Computed values

VCu2AuSe4 (No. 111); TM; average electron effective mass: 1.47 m_e